wurtzite gallium mononitride, Fe–vacancy complex (Fe(Ga)–Vac(Ga)), charge -3, spin 5/2, about C1 symmetry, nucleus: Ga with 4 N at 1.93 to 1.96 Å, 3.18 Å from the atom with the most spin
functional: DD-PBE0 on HSE06 geometries
⁶⁹Ga quadrupole coupling constant: -7.93 MHz
spin-up minus spin-down electron count in the atom's Voronoi cell: 0.009 electrons